[r2SCAN meta-GGA] IrSbS in Pca2₁, orthorhombic: number of 5d electrons per iridium atom in filled states = 8.0, occupied Ir 5d band center relative to the valence band maximum = -2.36 eV, number of 5s electrons per antimony atom in filled states = 1.6, occupied Sb 5s band center relative to the valence band maximum = -9.14 eV, number of 5p electrons per antimony atom in filled states = 3.0, occupied Sb 5p band center relative to the valence band maximum = -3.45 eV
[r2SCAN meta-GGA] Ba₃Sb₂O₆ in C2/m, monoclinic: number of 2p electrons per oxygen atom in filled states = 5.1, occupied O 2p band center relative to the valence band maximum = -3.75 eV